4H-SiC, point defect Nb_Si, Wyckoff 2a site, 4-fold coordinated by C, mean neighbour distance 1.88 Å; DD-RSH-CAM; shortest Nb–C separation, defect charge +1: 2.01 Å; off-center displacement of Nb (charge state +1): 0.05 Å; shortest Nb–C separation, defect charge 0: 2.03 Å; off-center displacement of Nb (charge state 0): 0.16 Å; shortest Nb–C separation, defect charge -1: 2.07 Å; off-center displacement of Nb (charge state -1): 0.27 Å